Computed values

r²SCAN gives Mg2NiO3 (space group P-3m1, #164) a largest spin moment on one atom of 1.667 μB.

r²SCAN predicts that nickel on the manganese site (Ni_Mn) in manganese monoboride (space group I4_1/amd, #141) (substituted fraction x = 1/16) has a lattice constant a of 2.962 Å, a lattice constant c of 15.25 Å, a mean distance from the doped site to its 7 nearest neighbours of 2.188 Å and a change in volume per atom of -0.418 %.